BLYP predicts that MgLaCd [Cmcm] has a computed E$_g$ of 0.00 eV. PBEsol gives the (001) surface of CrPdAs [Pnma] (15.1 Å film) a computed E$_g$ of 0.00 eV.